Simulation summary

Y3LuO6 (P3m1) was studied in MACE-MPA-0 (machine-learned potential), where its incompressibility equals 150 GPa.
Within N12, CsRb3C4N4 (Fmm2) is found to have an incompressibility of 12 GPa.
CaAlLaAg (P4mm) was studied in PBEsol, where its incompressibility equals 47 GPa.
MoNiCu (I4mm) was studied in HSE06, where its incompressibility equals 207 GPa.
Within PET-OMat-S+D3(BJ) (machine-learned potential), Sc2In2AlN5 (R-3m) is found to have an incompressibility of 198 GPa.
Within PBEsol, V2In (I4/mmm) is found to have an incompressibility of 147 GPa.
YInBr6 (C2) was studied in MACE-MPA-0+D3(BJ) (machine-learned potential), where its incompressibility equals 11 GPa.
Within HSE06, SrLaAl2Si2 (P-3m1) is found to have an incompressibility of 66 GPa.
Within PBEsol, Cs3YNb2O8 (P-3m1) is found to have an incompressibility of 44 GPa.
CaRhGa3 (I4mm) was studied in PBEsol, where its incompressibility equals 78 GPa.
Within PBEsol, TiNi6Si4 (P-6m2) is found to have an incompressibility of 204 GPa.
Within PBEsol, Mg2HgN2 (C2/m) is found to have an incompressibility of 75 GPa.
InGaBP3 (P3m1) was studied in PET-OMat-S+D3(BJ) (machine-learned potential), where its incompressibility equals 88 GPa.
Within SevenNet-0 (machine-learned potential), In2Al3As2Sb3 (R3m) is found to have an incompressibility of 46 GPa.
Within PBEsol, La2SeSHF (P3m1) (1 + 1 superlattice) is found to have an incompressibility of 87 GPa.
lithium tetraiodoaluminate (I-4) was studied in PET-OMat-S (machine-learned potential), where its incompressibility equals 4 GPa.